The Pb_Hf defect in m-hafnium(IV) oxide (charge +1, spin 1/2, about C1 symmetry, nucleus: O with 2 Hf at 2.05 to 2.16 Å and 1 Pb at 2.10 Å, 2.85 Å from the atom with the most spin) was studied in HSE, where its smallest-magnitude principal value of the ¹⁷O hyperfine tensor equals 0.90 MHz, its intermediate-magnitude principal value of the ¹⁷O hyperfine tensor equals 1.36 MHz, its ¹⁷O A-tensor eigenvalue of largest magnitude equals -11.8 MHz and its core contribution to the ¹⁷O Fermi contact term equals 3.27 MHz.
Within HSE, N on O's site next to interstitial Cu in alpha-Al2O3 (R-3c) (charge +3, spin 3/2, about C1 symmetry, nucleus: O with 4 Al at 1.90 to 2.09 Å and 1 Cu at 1.98 Å, 3.9 Å from the atom with the most spin) is found to have a smallest-magnitude principal value of the ¹⁷O hyperfine tensor of -2.53 MHz, an intermediate-magnitude principal value of the ¹⁷O hyperfine tensor of -2.62 MHz, a ¹⁷O A-tensor eigenvalue of largest magnitude of -18.6 MHz and a core contribution to the ¹⁷O Fermi contact term of 3.98 MHz.
The Hf_Y–V_Y pair in bixbyite yttrium sesquioxide (charge -1, spin 1/2, on the Y site with 6 O at a mean 2.28 Å and the Y site with 6 O at a mean 2.28 Å, about C1 symmetry, nucleus: O with 4 Y at 2.27 to 2.37 Å, 2.76 Å from the atom with the most spin) was studied in HSE (remark: this charge is never the stable one), where its smallest-magnitude principal value of the ¹⁷O hyperfine tensor equals 1.31 MHz, its intermediate-magnitude principal value of the ¹⁷O hyperfine tensor equals 1.36 MHz, its ¹⁷O A-tensor eigenvalue of largest magnitude equals -21.2 MHz and its core contribution to the ¹⁷O Fermi contact term equals 6.25 MHz.
Within HSE, the Y_Hf–V_O pair in ordered Hf0.5Zr0.5O2 (Pc) (polar orthorhombic phase, Hf and Zr in alternate (001) planes, charge 0, spin 1/2, on the O site with 2 Hf and 1 Zr at a mean 2.11 Å, about C1 symmetry, nucleus: O with 1 Hf at 2.00 Å, 1 Zr at 2.12 Å and 1 Y at 2.24 Å, 3.17 Å from the atom with the most spin) is found to have a smallest-magnitude principal value of the ¹⁷O hyperfine tensor of -6.03 MHz, an intermediate-magnitude principal value of the ¹⁷O hyperfine tensor of -6.22 MHz, a ¹⁷O A-tensor eigenvalue of largest magnitude of -12.1 MHz and a core contribution to the ¹⁷O Fermi contact term of 1.35 MHz.